{"formula": "C14H12Br2S3", "sg": "P2_12_12", "xc": "r2SCAN+rVV10", "volume [Å³ per atom]": 12}
{"formula": "BrCu6O8Y", "sg": "Fm-3m", "xc": "r2SCAN", "permittivity at 633 nm (ε1)": 3.2, "permittivity at 633 nm (ε2)": 6.2}
{"formula": "Ba2Nb3O12W", "sg": "R-3m", "xc": "r2SCAN+U", "bulk modulus [GPa]": 97}
{"formula": "BaP2Pt2", "sg": "P4/nmm", "xc": "r2SCAN", "volume [Å³ per atom]": 21}
{"formula": "As3CaRh6Si", "sg": "P-6m2", "xc": "r2SCAN", "states at the Fermi level per eV per atom of its element (Ca 3d)": 0.16, "states at the Fermi level per eV per atom of its element (Rh 4d)": 0.56, "states at the Fermi level per eV per atom of its element (Si 3p)": 0.13, "states at the Fermi level per eV per atom of its element (As 4s)": 0.034, "states at the Fermi level per eV per atom of its element (As 4p)": 0.26}
{"formula": "SrEuMgWO6", "sg": "F-43m", "xc": "r2SCAN", "mean Bader basin volume (Sr) [Å³]": 15.9, "mean Bader basin volume (Eu) [Å³]": 17.2, "mean Bader basin volume (Mg) [Å³]": 4.3, "mean Bader basin volume (W) [Å³]": 8.3, "mean Bader basin volume (O) [Å³]": 12.9}
{"formula": "Sr2Pt6GaB", "sg": "R-3m", "xc": "r2SCAN", "elastic constant (C11) [GPa]": 197, "elastic constant (C12) [GPa]": 88.4, "elastic constant (C13) [GPa]": 116, "elastic constant (C33) [GPa]": 189, "elastic constant (C44) [GPa]": 51.1, "elastic constant (C14) [GPa]": -17.1}
{"formula": "C14H12F2N4O4", "sg": "Cc", "xc": "r2SCAN+rVV10", "electron density of states mass [m_e]": 12, "effective density of conduction states at 300 K [per cm³]": 1e+21, "distance to the next conduction band [eV]": 0.00, "hole mass [m_e]": 8.7, "hole density of states mass [m_e]": 8.0, "effective density of valence states at 300 K [per cm³]": 5.7e+20}
{"formula": "CrV4W4", "sg": "I4/mmm", "xc": "r2SCAN", "plasma frequency [eV]": 6.22, "rms Fermi velocity [×10⁵ m/s]": 5.24, "resistivity times mean free path [×10⁻¹⁶ Ω m²]": 7.53, "lowest plasma frequency [eV]": 5.97, "highest plasma frequency [eV]": 6.69, "resistivity times mean free path along best axis [×10⁻¹⁶ Ω m²]": 6.44}
{"formula": "Na3FeSiO4(CO3)", "sg": "P21/m", "xc": "r2SCAN+U shifted to the HSE06 gap", "refractive index at 589 nm (along b)": 1.67, "refractive index at 589 nm (along a)": 1.70, "refractive index at 589 nm (along c)": 1.73}
{"formula": "CeCl6CsIn2", "sg": "R3", "xc": "r2SCAN+U", "site moments (Ce) [μB]": 0.99}
{"formula": "Al3Ca2Cu2", "sg": "C2/m", "xc": "r2SCAN", "quadrupole coupling size (Cu) [MHz]": 8.12, "highest NQR line (Cu) [MHz]": 4.40}
{"formula": "CoCuNSr2", "sg": "P4/mmm", "xc": "r2SCAN", "field gradient Vzz (Sr) [×10²¹ V/m²]": -12.5, "field gradient's asymmetry (Sr)": 0.28, "quadrupole coupling size (Sr) [MHz]": 92.3, "highest NQR line (Sr) [MHz]": 15.3, "field gradient Vzz (Co) [×10²¹ V/m²]": -0.04, "field gradient Vzz (Cu) [×10²¹ V/m²]": -1.07}
{"formula": "CMg3Y3", "sg": "Fd-3m", "xc": "r2SCAN", "interband ε2 (3 eV)": 8.4, "interband ε2 (5 eV)": 4.5}
{"formula": "CaZrF6 (calcium zirconium hexafluoride)", "sg": "Cmme", "xc": "r2SCAN", "quadrupole coupling size (Zr) [MHz]": 41.5, "highest NQR line (Zr) [MHz]": 12.3}
{"formula": "GeInN2V4", "sg": "P-6m2", "xc": "r2SCAN", "interband ε2 (3 eV)": 14, "interband ε2 (5 eV)": 11}